{"compound": "free-standing monolayer 1H-WSe2 with a vacancy of one W and three of its Se neighbours (cut from the upper face)", "system": "in a periodic sheet of 77 atoms", "method": "r2SCAN+rVV10", "highest filled level relative to the vacuum (upper face) [eV]": -5.17, "lowest empty level relative to the vacuum (upper face) [eV]": -4.31}
{"compound": "LaLuO3 (perovskite)", "system": "(001) film at -2% biaxial strain, space group P21/m", "method": "PBEsol", "remark": "not checked against measurements", "elastic strain energy relative to the stress-free state [meV per formula unit]": 50.1, "average in-plane stress (tensile positive) [GPa]": -5.7}
{"compound": "non-crystalline In2O3", "system": "In atom (bonded to 5 O; 3.82 Å from the defect) at an O vacancy holding one H (charge +1; as H on metal; the missing O was bonded to 3 In; nearest metals In at 2.2 Å, In at 2.2 Å, In at 2.3 Å, In at 3.8 Å and In at 3.8 Å)", "method": "LAK on r2SCAN geometries", "remark": "such values missed their lab check, which had only other elements; a learned potential made the glass; the sign means little, as η is near 1", "QCC C_Q for In-115 [MHz]": -174}
{"compound": "the gas-phase dissociative ionization e⁻ + RhCp(OH2) → RhCp⁺ + H2O + 2 e⁻", "method": "r2SCAN-D4//ωB97X-D3(BJ)", "remark": "not checked against measurements", "minimum energy thermochemically required for the reaction at 0 K [eV]": 7.16}